Computed values

## CH$_{2}$C(O)CCHC* + O* → CHC(O)CCHC* + OH* on Ir(100)
r2SCAN+rVV10//rev-vdW-DF2 results
remark: not checked against measurements
reaction energy (each species adsorbed separately): -0.45 eV

## adsorbed Al(CH$_{3}$)$_{3}$ splitting into adsorbed Al(CH$_{3}$)$_{2}$ and adsorbed CH$_{3}$ on the Al-terminated (100) facet of RuAl, precovered with 1.9 PF$_{3}$ nm⁻², 1.07 nm² cell
optB88-vdW//rev-vdW-DF2 results
remark: this method puts whole depositions too far uphill; an adsorbed state may be short-lived
reaction energy (each species adsorbed separately): 0.31 eV

## clean TiN(100) slab, etch step *Ti + *NH2 + HCl(g) → *Ti-Cl + NH3(g) (HCl turning NH2 into NH3; once the site has reacted with 2 HCl), 1.16 nm² cell
rev-vdW-DF2//r2SCAN+rVV10 results
remark: not checked against measurements; other bonds change too
reaction energy (from the separated reactants to the separated products, at the best site found): -1.33 eV

## amorphous SiO$_{2}$ surface with 4.1 OH groups per square nanometer, reaction O-H* + O-PO(OMe)2* → (O)2PO(OMe)* + MeOH (later ligand exchange; following O-H* + PO(OMe)3 → O-PO(OMe)2* + MeOH; the grafted P is bonded to one O of the surface), 1.45 nm² cell
HSE06-D3(BJ)//r2SCAN+rVV10 with a ωB97M-V cluster correction results
remark: not checked against measurements; one patch of a glass that a learned potential made
reaction energy (to the separated products): 0.83 eV
reaction energy (to the adsorbed products, before desorption): 0.48 eV
desorption energy of the gaseous product: 0.35 eV